First-principles data

crystal  space group  system  functional  remark  result
Ti6IrCo  I4/mmm, no. 139  -  PBEsol+DMFT  -  maximum PM-phase persistent d-shell moment 0.510 Bohr magnetons; largest instantaneous d-shell moment m_inst 1.673 Bohr magnetons; mass enhancement m*/m 1.354
CoNi4Ag3  P4mm  -  PBEsol+DMFT  -  maximum PM-phase persistent d-shell moment 1.562 Bohr magnetons; largest instantaneous d-shell moment m_inst 1.831 Bohr magnetons
RhAgCu2  Pmm2, no. 25  -  PBEsol+DMFT  -  maximum PM-phase persistent d-shell moment 0.217 Bohr magnetons; largest instantaneous d-shell moment m_inst 1.247 Bohr magnetons; mass enhancement m*/m 1.254
paramelaconite (Cu4O3)  -  +1.5% axial strain in the [100] direction  PBEsol+DMFT  -  maximum PM-phase persistent d-shell moment 0.845 Bohr magnetons; largest instantaneous d-shell moment m_inst 0.947 Bohr magnetons
La2Pd3CuSi4  P-4m2, no. 115  -  PBEsol+DMFT  -  maximum PM-phase persistent d-shell moment 0.000 Bohr magnetons; largest instantaneous d-shell moment m_inst 0.788 Bohr magnetons; mass enhancement m*/m 1.004
HfFe2Al  P4/mmm  P4/mmm order with 67% unlike pairs  PBEsol+DMFT  -  maximum PM-phase persistent d-shell moment 0.423 Bohr magnetons; largest instantaneous d-shell moment m_inst 1.702 Bohr magnetons; mass enhancement m*/m 1.573
NiAu2In3  P3m1, no. 156  -  PBEsol+DMFT  -  maximum PM-phase persistent d-shell moment 0.077 Bohr magnetons; largest instantaneous d-shell moment m_inst 0.950 Bohr magnetons; mass enhancement m*/m 1.179
V3W5  Im-3m, no. 229  -2.4% axial strain in the [111] direction  PBEsol+DMFT  -  maximum PM-phase persistent d-shell moment 0.074 Bohr magnetons; largest instantaneous d-shell moment m_inst 1.779 Bohr magnetons; mass enhancement m*/m 1.088
Zr4Ru  R-3m, no. 166  -  PBEsol+DMFT  -  maximum PM-phase persistent d-shell moment 0.042 Bohr magnetons; largest instantaneous d-shell moment m_inst 1.501 Bohr magnetons; mass enhancement m*/m 1.014
CrCu2  I4/mmm, no. 139  -  PBEsol+DMFT  not the ground state  maximum PM-phase persistent d-shell moment 0.736 Bohr magnetons; largest instantaneous d-shell moment m_inst 2.217 Bohr magnetons; mass enhancement m*/m 1.543
TaRh  Pmma, no. 51  -  PBEsol+DMFT  -  maximum PM-phase persistent d-shell moment 0.065 Bohr magnetons; largest instantaneous d-shell moment m_inst 1.255 Bohr magnetons; mass enhancement m*/m 1.034
VNi7Ge2  I4/mmm, no. 139  -  PBEsol+DMFT  -  maximum PM-phase persistent d-shell moment 0.274 Bohr magnetons; largest instantaneous d-shell moment m_inst 1.912 Bohr magnetons; mass enhancement m*/m 1.321
CaNiN (calcium nickel nitride)  P4/mmm, no. 123  -  PBEsol+DMFT  -  maximum PM-phase persistent d-shell moment 0.162 Bohr magnetons; largest instantaneous d-shell moment m_inst 1.024 Bohr magnetons; mass enhancement m*/m 1.476
Ba2Pd3P3  Immm  -  PBEsol+DMFT  -  maximum PM-phase persistent d-shell moment 0.019 Bohr magnetons; largest instantaneous d-shell moment m_inst 0.688 Bohr magnetons; mass enhancement m*/m 1.007
Pr2Ru2Al2C  C2/m, no. 12  -  PBEsol+DMFT  -  maximum PM-phase persistent d-shell moment 0.048 Bohr magnetons; largest instantaneous d-shell moment m_inst 1.478 Bohr magnetons; mass enhancement m*/m 1.042
Nb2WReTe8  Pmm2, no. 25  -  PBEsol+DMFT  -  maximum PM-phase persistent d-shell moment 0.270 Bohr magnetons; largest instantaneous d-shell moment m_inst 1.756 Bohr magnetons; mass enhancement m*/m 1.113
TaNi2B4  Immm, no. 71  -  PBEsol+DMFT  -  maximum PM-phase persistent d-shell moment 0.066 Bohr magnetons; largest instantaneous d-shell moment m_inst 1.057 Bohr magnetons; mass enhancement m*/m 1.178
Pd3Mn7  C2/m  -  PBEsol+DMFT  -  maximum PM-phase persistent d-shell moment 3.391 Bohr magnetons; largest instantaneous d-shell moment m_inst 3.584 Bohr magnetons
InCrO2  C2/m, no. 12  ε_biax = +1.5% in the (010) plane, all other strains zero  PBEsol+DMFT  -  maximum PM-phase persistent d-shell moment 2.932 Bohr magnetons; largest instantaneous d-shell moment m_inst 3.075 Bohr magnetons
FePbGe  Pbcm  -  PBEsol+DMFT  -  maximum PM-phase persistent d-shell moment 1.626 Bohr magnetons; largest instantaneous d-shell moment m_inst 2.252 Bohr magnetons; mass enhancement m*/m 4.046
D019 Fe3Ga  P63/mmc  -2% uniaxial strain along [0001]  PBEsol+DMFT  -  maximum PM-phase persistent d-shell moment 1.426 Bohr magnetons; largest instantaneous d-shell moment m_inst 2.163 Bohr magnetons; mass enhancement m*/m 3.685
Mn2CrTe6  C2/m, no. 12  -  PBEsol+DMFT  -  maximum PM-phase persistent d-shell moment 3.240 Bohr magnetons; largest instantaneous d-shell moment m_inst 3.452 Bohr magnetons
Cr8Co6PdPt  P2/m, no. 10  -  PBEsol+DMFT  -  maximum PM-phase persistent d-shell moment 3.333 Bohr magnetons; largest instantaneous d-shell moment m_inst 3.635 Bohr magnetons
Mn2Cl2BrI  R3m  +0.5% uniaxial strain along [0001]  PBEsol+DMFT  -  maximum PM-phase persistent d-shell moment 4.880 Bohr magnetons; largest instantaneous d-shell moment m_inst 4.892 Bohr magnetons